Simulation summary

* MnRuBr6 in C2/m, No. 12, -1.6% biaxial strain in the (010) plane: r2SCAN+rVV10 D(E) averaged from about 0.2 eV below to about 0.2 eV above EF 0.372 states/eV per atom, DOS spin polarization near EF -14.44 %, max. atomic spin moment ms 4.373 μ_B, E_strain 3.239 meV per atom, average in-plane normal stress (+ tensile, − compressive) -1.127 GPa
* L12 TiCo3 in Pm-3m, -0.75% uniaxial strain along [111]: r2SCAN (remark: doubtful) D(E) averaged from about 0.2 eV below to about 0.2 eV above EF 0.832 states/eV per atom, Fermi-surface average of vF 2.807 10⁵ m/s, DOS spin polarization near EF -92.08 %, max. atomic spin moment ms 1.273 μ_B, E_strain 0.795 meV per atom, uniaxial normal stress (compression negative) -2.582 GPa
* Nb4CrOsB4 in P4/m, No. 83: LDA D(E) averaged from about 0.2 eV below to about 0.2 eV above EF 0.483 states/eV per atom
* CoPt3Fe4 in C2/m, No. 12: HSE06 D(E) averaged from about 0.2 eV below to about 0.2 eV above EF 0.382 states/eV per atom, DOS spin polarization near EF -38.55 %, max. atomic spin moment ms 3.401 μ_B
* Ti3S3Se2Te in P3m1, No. 156: r2SCAN+D3(BJ) D(E) averaged from about 0.2 eV below to about 0.2 eV above EF 0.296 states/eV per atom
* LaAgAuGa2 in P4/nmm: rVV10+U D(E) averaged from about 0.2 eV below to about 0.2 eV above EF 0.640 states/eV per atom
* LaAu4Cd3 in P4/mmm, No. 123: BLYP D(E) averaged from about 0.2 eV below to about 0.2 eV above EF 0.406 states/eV per atom
* KS in P63/mmc, started as wurtzite: AM05 D(E) averaged from about 0.2 eV below to about 0.2 eV above EF 3.396 states/eV per atom, Fermi-surface average of vF 0.687 10⁵ m/s
* SrAgCl6 in R-3m, No. 166: HSE06 D(E) averaged from about 0.2 eV below to about 0.2 eV above EF 0.192 states/eV per atom
* AuPb in P2_1/m, No. 11: PBEsol D(E) averaged from about 0.2 eV below to about 0.2 eV above EF 0.410 states/eV per atom, Fermi-surface average of vF 9.665 10⁵ m/s
* Al8Sn in I4/mmm, No. 139: HSE06 D(E) averaged from about 0.2 eV below to about 0.2 eV above EF 0.361 states/eV per atom
* ZrNb3Si2 in Fmm2, No. 42, -1% biaxial strain in the (010) plane: PBEsol D(E) averaged from about 0.2 eV below to about 0.2 eV above EF 0.658 states/eV per atom, E_strain 3.866 meV per atom, average in-plane normal stress (+ tensile, − compressive) -3.659 GPa
* SrAgSb in P-6m2, on the lattice of BaAgSb: vdW-DF3-opt2 D(E) averaged from about 0.2 eV below to about 0.2 eV above EF 0.159 states/eV per atom
* Zn2Y in Fd-3m: PBEsol (remark: doubtful: the average over energy may be far from the value at the Fermi level itself, and can even change the other way) D(E) averaged from about 0.2 eV below to about 0.2 eV above EF 0.705 states/eV per atom
* TiCuAl in Imma: OFR2 D(E) averaged from about 0.2 eV below to about 0.2 eV above EF 0.574 states/eV per atom, DOS spin polarization near EF 1.32 %, max. atomic spin moment ms 0.858 μ_B
* TaTi2SiC4 in P3m1, No. 156, -4.5% biaxial strain in the (10-10) plane: r2SCAN D(E) averaged from about 0.2 eV below to about 0.2 eV above EF 0.244 states/eV per atom, E_strain 54.13 meV per atom, average in-plane normal stress (+ tensile, − compressive) -15.27 GPa
* Ti3NiS6 in R-3, No. 148, +3% uniaxial strain along [1-100], other dimensions held: PBEsol D(E) averaged from about 0.2 eV below to about 0.2 eV above EF 0.371 states/eV per atom, E_strain 7.018 meV per atom, uniaxial normal stress (compression negative) 4.823 GPa
* Gd2CuO4 in I4/mmm, No. 139, -2.4% uniaxial strain along [100]: r2SCAN D(E) averaged from about 0.2 eV below to about 0.2 eV above EF 0.097 states/eV per atom, DOS spin polarization near EF -4.92 %, max. atomic spin moment ms 6.745 μ_B
* Mg4PtCu3 in P4/mmm, No. 123: LAK D(E) averaged from about 0.2 eV below to about 0.2 eV above EF 0.289 states/eV per atom
* ordered Hf0.25Ti0.75Si0.5Ge0.5 in Pm, No. 6: WC D(E) averaged from about 0.2 eV below to about 0.2 eV above EF 0.313 states/eV per atom
* Co2Pd2Ni3 in Cm, No. 8, +3% shear strain between [010] and [100]: r2SCAN D(E) averaged from about 0.2 eV below to about 0.2 eV above EF 0.883 states/eV per atom, DOS spin polarization near EF -72.59 %, max. atomic spin moment ms 2.071 μ_B
* Fe2Al2Si in P-3m1, No. 164: SCAN D(E) averaged from about 0.2 eV below to about 0.2 eV above EF 0.779 states/eV per atom
* ordered LaP0.8Sb0.2 in R-3m, No. 166: vdW-DF2 D(E) averaged from about 0.2 eV below to about 0.2 eV above EF 0.171 states/eV per atom
* AuCu3Sn4 in P-3m1, No. 164, +0.5% uniaxial strain along [11-20]: PBEsol D(E) averaged from about 0.2 eV below to about 0.2 eV above EF 0.325 states/eV per atom, E_strain 0.059 meV per atom, uniaxial normal stress (compression negative) 0.262 GPa